DFT results

crystal, case, functional, remark, core-level Zn 2p binding-energy shift (relative to its element's mean in the defect-free film) [eV]
amorphous In-Zn-O with In:Zn = 2:1, "Zn atom (neighbours O at 1.83, 1.84 and 1.93 Å; nearest metal Zn at 3.13 Å; 2.41 Å from the defect) at an O vacancy (charge +2; the missing O was bonded to 1 In and 3 Zn; nearest metals Zn at 1.9 Å, Zn at 2.3 Å, Zn at 2.4 Å, In at 2.5 Å and In at 3.3 Å)", HSE06 ΔSCF on r2SCAN geometries, "not checked against measurements; a learned potential made the glass; without the cell's charged background, about 0.2 eV higher per unit of positive charge", 0.58